Calculated properties

Ga₂CaF₆ [R-3]
functional: r²SCAN
magnetic moment: 0.00 μB per atom

Os₈Y₃B₆ [Fmmm]
functional: r²SCAN
magnetic moment: 0.00 μB per atom

LaHO [F-43m]
functional: r²SCAN
magnetic moment: 0.00 μB per atom

AlBa₄Si₃ [Amm2]
functional: r²SCAN
magnetic moment: 0.00 μB per atom

W₂AlLiO₈ [P-4m2]
functional: r²SCAN
magnetic moment: 0.00 μB per atom

Al₅AsO₉ [Cmc2₁]
functional: r²SCAN
magnetic moment: 0.00 μB per atom

Zn3Ga [P63/mmc]
functional: GGA-PBEsol
magnetic moment: 0.00 μB per atom

Mo₅B₄C [P-4m2]
functional: r²SCAN
magnetic moment: 0.00 μB per atom

CaTcRuP2 [I-4m2]
functional: r²SCAN
magnetic moment: 0.00 μB per atom

Pt₃Pa₂SrP₃ [P-6m2]
functional: GGA-PBEsol
magnetic moment: 0.00 μB per atom

ScYK₂O₄ [C2/m]
functional: r²SCANh
magnetic moment: 0.00 μB per atom

CeSbN [P4/nmm]
functional: r²SCAN
magnetic moment: 0.00 μB per atom

In₃AsTeSe₂ [Pmm2]
functional: GGA-PBE
magnetic moment: 0.00 μB per atom

BeCsPO₄ [Pnma]
functional: r²SCAN+rVV10
magnetic moment: 0.00 μB per atom

CeCdP₂O₈ [I-4m2]
functional: r²SCAN+rVV10
magnetic moment: 0.00 μB per atom

YNbC2 [P-6m2]
functional: r²SCAN
magnetic moment: 0.00 μB per atom

LiKTe [Pnma]
functional: HSE06+D3
magnetic moment: 0.00 μB per atom

In₄Zn₂La [Cmmm]
functional: GGA-PBEsol
magnetic moment: 0.00 μB per atom

Zr4Ni4Pb3Bi [P-43m]
functional: r²SCAN
magnetic moment: 0.00 μB per atom

RbTiF5 [Pmma]
functional: r²SCAN
magnetic moment: 0.00 μB per atom

CaBa₈Te₃O₁₈ [P-3]
functional: r²SCAN
magnetic moment: 0.00 μB per atom

CdGa4Bi4S [R3m]
functional: r²SCAN+rVV10
magnetic moment: 0.00 μB per atom

Hg3Ga2S2Br4 [P-1]
functional: r²SCAN+rVV10
magnetic moment: 0.00 μB per atom

PdRe₃ [P6₃/mmc]
functional: r²SCAN
magnetic moment: 0.00 μB per atom